DFT results

amorphous WO3 with 4.1 OH per nm² (a model of tungsten's native oxide), reaction C2H5O* + H* → EtOH at a full inhibitor layer of ethanol (bound by EtOH + OH* → C2H5O* + H2O; 3.4 per nm²), 1.46 nm² cell by transition-state theory on rev-vdW-DF2//r²SCAN+rVV10 (remark: r2SCAN+rVV10 missed its lab check on layers' densities and losses; may be too low, as electrons probably enter the slab's coarsely sampled conduction band; one patch of a glass that a learned potential made; the loss may only thin the layer) -> log10 of the net rate per site in s⁻¹, ignoring competing reactions (150 °C) -3.4, log10 of the net rate per site in s⁻¹, ignoring competing reactions (250 °C) 0.8, log10 of the net rate per site in s⁻¹, ignoring competing reactions (350 °C) 3.6, log10 of the net rate per site in s⁻¹, ignoring competing reactions (450 °C) 5.6
clean (0001) facet of Ru, reaction Hf(NMe2)4 → Hf(NMe2)3* + NMe2* (Hf(NMe2)4 = tetrakis(dimethylamido)hafnium) at a full inhibitor layer of butylamine (bound by BuNH2 → C4H10N* + ½ H2; 2.5 per nm²), 10 Pa gas pressure, 1.57 nm² cell by transition-state theory on optB88-vdW//r²SCAN+rVV10 (remark: not checked against measurements; from a constrained structure, not a true saddle; the final products' energy is unknown; the inhibitors move aside, over an unknown barrier; with estimated vibrations) -> log10 of the net rate per site in s⁻¹, ignoring competing reactions (150 °C) -28.0, log10 of the net rate per site in s⁻¹, ignoring competing reactions (250 °C) -23.9, log10 of the net rate per site in s⁻¹, ignoring competing reactions (350 °C) -21.1
amorphous HfO2 with 6.7 OH per nm², reaction [C5H7O2]* + Hf(MeCp)2Me(OMe) → Me* + [C5H7O2]Hf(MeCp)2(OMe)* (Hf(MeCp)2Me(OMe) = methoxo(methyl)bis(methylcyclopentadienyl)hafnium) at a full inhibitor layer of acetylacetone (enol) (bound by Hacac + OH* → C5H7O2* + H2O; 3.3 per nm²), 1.19 nm² cell, gas at 10 Pa by transition-state theory on HSE06-D3(BJ)//r²SCAN+rVV10 (remark: not checked against measurements; a product has no bond to the surface, and might desorb; an unconfirmed saddle; one patch of a glass that a learned potential made; the product can fall back, so it assumes a further step that takes 1 s; with estimated vibrations) -> log10 of the net rate per site in s⁻¹, ignoring competing reactions (150 °C) -21.3, log10 of the net rate per site in s⁻¹, ignoring competing reactions (250 °C) -18.1, log10 of the net rate per site in s⁻¹, ignoring competing reactions (350 °C) -17.5
clean TiN(100), reaction MoCl5 → MoCl4* + Cl* at a full inhibitor layer of pyrrole (bound by pyrrole → C4H4N* + ½ H2; 3.9 per nm²), less one molecule per cell,, 10 Pa gas pressure, 1.78 nm² cell by transition-state theory on optB88-vdW//r²SCAN+rVV10 (remark: not checked against measurements; from a constrained structure, not a true saddle; the inhibitors move aside, over an unknown barrier; the product can fall back, so it assumes a further step that takes 1 s; with estimated vibrations) -> log10 of the net rate per site in s⁻¹, ignoring competing reactions (250 °C) 4.0, log10 of the net rate per site in s⁻¹, ignoring competing reactions (400 °C) 3.4, log10 of the net rate per site in s⁻¹, ignoring competing reactions (550 °C) 2.4
bare Cu(111), reaction triazole → C2H3N3* (with its ring open; triazole = 1,2,4-triazole), 0.88 nm² cell, gas at 10 Pa by transition-state theory on rev-vdW-DF2//r²SCAN+rVV10 (remark: this method missed its lab check on sticking probabilities; with estimated vibrations) -> log10 of the net rate per site in s⁻¹, ignoring competing reactions (150 °C) -11.4, log10 of the net rate per site in s⁻¹, ignoring competing reactions (250 °C) -9.1, log10 of the net rate per site in s⁻¹, ignoring competing reactions (350 °C) -7.5, log10 of the net rate per site in s⁻¹, ignoring competing reactions (450 °C) -7.1
methylated amorphous SiO₂ with 2.8 × 10¹⁴ Si-CH₃/cm² and 1.4 × 10¹⁴ OH/cm² (SiOCH model), reaction Ru(tmm)(CO)3 → Ru(tmm)(CO)2* + CO (Ru(tmm)(CO)3 = tricarbonyl(trimethylenemethane)ruthenium) at a full inhibitor layer of benzoic acid (bound by PhCOOH + OH* → C7H5O2* + H2O; 0.7 per nm²), 10 Pa gas pressure, 1.45 nm² cell by transition-state theory on HSE06-D3(BJ)//r²SCAN+rVV10 (remark: not checked against measurements; one patch of a glass that a learned potential made; the slab may have a lower form; with estimated vibrations) -> log10 of the net rate per site in s⁻¹, ignoring competing reactions (150 °C) -14.0, log10 of the net rate per site in s⁻¹, ignoring competing reactions (250 °C) -11.4, log10 of the net rate per site in s⁻¹, ignoring competing reactions (350 °C) -9.7
amorphous Al₂O₃ surface with an OH density of 7.2 nm⁻², reaction O-H* + Mo(PhEt)2 → O-Mo(PhEt)(PhEt·H)* (Mo(PhEt)2 = bis(ethylbenzene)molybdenum) at a full inhibitor layer of acetic acid (bound by AcOH + OH* → C2H3O2* + H2O; 5.4 per nm²), less one molecule per cell,, 10 Pa gas pressure, 1.11 nm² cell by transition-state theory on optB88-vdW//r²SCAN+rVV10 (remark: not checked against measurements; a surface atom is drawn up, over an unknown barrier; an unconfirmed saddle; one patch of a glass that a learned potential made; the product can fall back, so it assumes a further step that takes 1 s; the reference layer relaxed to a lower form; the slab has a lower form; with estimated vibrations) -> log10 of the net rate per site in s⁻¹, ignoring competing reactions (150 °C) -29.8, log10 of the net rate per site in s⁻¹, ignoring competing reactions (250 °C) -27.2, log10 of the net rate per site in s⁻¹, ignoring competing reactions (350 °C) -25.5
clean (110) facet of W, reaction HfCp(NMe2)3 → C11H22HfN3* + H* (by C-H scission; HfCp(NMe2)3 = (cyclopentadienyl)tris(dimethylamido)hafnium) at a full inhibitor layer of butanal (bound by butanal → C4H7O* + ½ H2; 4.0 per nm²), less one molecule per cell,, 10 Pa gas pressure, 1.48 nm² cell by transition-state theory on optB88-vdW//r²SCAN+rVV10 (remark: not checked against measurements; other bonds change too; with estimated vibrations) -> log10 of the net rate per site in s⁻¹, ignoring competing reactions (150 °C) -0.4, log10 of the net rate per site in s⁻¹, ignoring competing reactions (250 °C) -1.7, log10 of the net rate per site in s⁻¹, ignoring competing reactions (350 °C) -2.5
amorphous Si₃N₄ film surface with NH₂ and NH site densities of 4.3 and 4.3 nm⁻², respectively, reaction N-H* + Hf(MeCp)2Me(OMe) → N-Hf(MeCp)2(OMe)* + CH4 (Hf(MeCp)2Me(OMe) = methoxo(methyl)bis(methylcyclopentadienyl)hafnium) at a full inhibitor layer of acetylacetone (enol) (bound by Hacac + NH2* → C5H7O2* + NH3; 3.4 per nm²), less one molecule per cell,, 10 Pa gas pressure, 1.16 nm² cell by transition-state theory on ωB97M-V//r²SCAN+rVV10 (remark: not checked against measurements; an unconfirmed saddle; its edge-sharing tetrahedra may be unusually reactive; one patch of a glass that a learned potential made; the separated products may be too high; the slab has a lower form; with estimated vibrations) -> log10 of the net rate per site in s⁻¹, ignoring competing reactions (150 °C) -21.3, log10 of the net rate per site in s⁻¹, ignoring competing reactions (250 °C) -18.1, log10 of the net rate per site in s⁻¹, ignoring competing reactions (350 °C) -16.0
Cu2O(100) with 5.6 bridging OH per nm² (a model of copper's native oxide), carrying the product of Ru(EtCp)2 → C14H17Ru* + H* (by C-H scission, and then H2O leaves to the gas, taking the surface's OH with it), reaction Ru(EtCp)(C7H8)* + H2 → RuH(C7H8)* + EtCpH, 1.43 nm² cell, gas at 10 Pa by transition-state theory on optB88-vdW//r²SCAN+rVV10 (remark: not checked against measurements; the precursor's own reaction is doubtful; the reference surface relaxed to a lower form; the surface rearranged as it relaxed) -> log10 of the net rate per site in s⁻¹, ignoring competing reactions (150 °C) -21.8, log10 of the net rate per site in s⁻¹, ignoring competing reactions (250 °C) -16.1, log10 of the net rate per site in s⁻¹, ignoring competing reactions (350 °C) -12.2, log10 of the net rate per site in s⁻¹, ignoring competing reactions (450 °C) -9.6
AlN(0001) with θ(NH₂) = 0.75 and θ(NH₃) = 0.25 per top-layer Al atom, reaction NH2* + BuSH → SBu* + NH3 (BuSH = butanethiol), 10 Pa gas pressure, 1.00 nm² cell by transition-state theory on r²SCAN+rVV10 (remark: this method missed its lab check on sticking probabilities; the polar slab has an unscreened field; the saddle may be that of another motion) -> log10 of the net rate per site in s⁻¹, ignoring competing reactions (150 °C) -18.6, log10 of the net rate per site in s⁻¹, ignoring competing reactions (250 °C) -15.1, log10 of the net rate per site in s⁻¹, ignoring competing reactions (350 °C) -12.6, log10 of the net rate per site in s⁻¹, ignoring competing reactions (450 °C) -10.8
clean (110) facet of Mo, reaction MoCl5 → MoCl4* + Cl* at a full inhibitor layer of acetylacetone (enol) (bound by Hacac → C5H7O2* + ½ H2; 3.3 per nm²), 10 Pa gas pressure, 1.54 nm² cell by transition-state theory on r²SCAN+rVV10 (remark: not checked against measurements; a product has no bond to the surface, and might desorb; each molecule is taken to wait as the bound ion; from a constrained structure, not a true saddle; the adsorbed precursor is ionized, so this holds only at about one per cell; the product can fall back, so it assumes a further step that takes 1 s; the top may be a constrained point on the way into the layer; with estimated vibrations) -> log10 of the net rate per site in s⁻¹, ignoring competing reactions (250 °C) -4.8, log10 of the net rate per site in s⁻¹, ignoring competing reactions (400 °C) -4.1, log10 of the net rate per site in s⁻¹, ignoring competing reactions (550 °C) -5.4